DFT results

At the HSE level, Sc₂Se [P6₃mc] shows a ΔH_f of -1.12 eV/atom.